Computed values

Q: What does r²SCAN give for Ru2TbB2 in I4/mmm, #139?
A: The bulk modulus is 127 GPa.

Q: What does PET-OMat-S+D3(BJ) (machine-learned potential) give for CsRbK2Cl4 in P2/m?
A: The bulk modulus is 17 GPa.

Q: What does PBEsol give for Sr2HFCl2 in P-4m2, #115?
A: The bulk modulus is 49 GPa.

Task: estimate the N12 result for Bi2AgLa in P4/nmm, #129 (remark: doubtful: it relaxed to a cell whose proportions differ from the given one's by over 8%).
Answer: bulk modulus 60 GPa

Task: estimate the PET-OMat-S+D3(BJ) (machine-learned potential) result for GaPSiTe in P3m1, #156.
Answer: bulk modulus 38 GPa

Task: estimate the PBEsol result for CaAuMgSi2 in I-4m2.
Answer: bulk modulus 80 GPa

Task: estimate the PBEsol result for AcLi2BSe2S2 in Fmm2, #42.
Answer: bulk modulus 60 GPa

Q: What does PBEsol give for ZnYSbO in P4/nmm, #129?
A: The bulk modulus is 75 GPa.